{"formula": "dolomite-type LuCr(BO3)2", "xc": "r²SCAN+U", "heat of formation [eV/atom]": -2.98}
{"formula": "Li5Sn2", "sg": "R-3m", "xc": "GGA-PBE", "magnetization M [μB/atom]": 0.00}
{"formula": "rhombohedral NaCuZnF6", "sg": "R-3", "xc": "r²SCAN", "heat of formation [eV/atom]": -2.28}
{"formula": "rhombohedral EuNi12B6", "sg": "R-3m", "expt.": "density = 7.84 g/cm³ (SrNi12B6 type, calculated from unit cell, X-ray diffraction)", "xc": "r²SCAN", "density [g/cc]": 8.03, "energy relative to the most stable decomposition products [meV atom⁻¹]": -65, "cohesive energy (E_coh) [eV/atom]": 5.38, "electronic density of states at the Fermi level N(E_F) [per eV per atom]": 0.54}
{"formula": "triclinic Mg2Co3O5", "sg": "P-1", "xc": "r²SCAN+U", "density [g/cc]": 5.31, "energy relative to the most stable decomposition products [meV atom⁻¹]": 4}
{"formula": "monoclinic InCr3V2S8", "sg": "Cm", "xc": "r²SCAN", "heat of formation [eV/atom]": -1.03}
{"formula": "cubic CsRbZrI6", "sg": "F-43m", "xc": "HSE", "calculated energy band gap [eV]": 2.57}
{"formula": "rhombohedral HfZrO4 (hafnium zirconate)", "sg": "R-3m", "xc": "r²SCAN", "atomic volume [Å³ per atom]": 10.9}
{"formula": "monoclinic LiFe4CrO8", "sg": "C2/m", "xc": "r²SCAN+U", "atomic volume [Å³ per atom]": 10.3}
{"formula": "cubic Cs2ZnVF6", "sg": "Fm-3m", "xc": "r²SCAN+U", "atomic volume [Å³ per atom]": 15.3}
{"formula": "orthorhombic NaOsB2O6", "sg": "Pmn2_1", "xc": "a learned potential, on a structure that the potential relaxed and DFT didn't", "volume of the MLFF-optimized structure without DFT optimization [Å³ per atom]": 12.11, "MLFF formation energy E_form of the MLFF-optimised structure without DFT re-optimisation [eV/atom]": -1.965, "machine-learned force field energy above the hull of competing phases (MLFF-optimised geometry, not optimised by DFT) [meV atom⁻¹]": 96}
{"formula": "tetragonal CaCuN", "sg": "P4/mmm", "xc": "r²SCAN", "magnetization M [μB/atom]": 0.00}